Calculated properties

According to r²SCAN, Mo2SSe3 (space group P3m1) (+2.4% uniaxial strain along [0001]) has an electron band mass of 0.67 m0. At the PW91 level, Ba2LaTaO6 (space group R-3) (+4.5% biaxial strain in the (0001) plane, other dimensions held) shows an electron band mass of 0.76 m0. According to GLLB-SC, PbCl2-type stannous chloride (remark: doubtful) has an electron band mass of 0.89 m0. According to GGA-PBE, GaAl2BN4 (space group P3m1) has an electron band mass of 0.33 m0. According to r²SCAN, 33R-SiC (space group R3m) (+0.8% uniaxial strain along [0001]) has an electron band mass of 0.47 m0. In the lab, unstrained SiC (α, P63mc) shows an electron mass of 0.6 m_e (averaged effective mass). At the r²SCAN level, Mg4CdTe5 (space group R3m) shows an electron band mass of 0.18 m0. According to GGA-PBEsol, TeMoO6 (space group P4mm) has an electron band mass of 0.34 m0. At the GFN1-xTB (tight binding) level, BN (space group Fmm2) (-3% uniaxial strain along [010]) shows an electron band mass of 0.93 m0.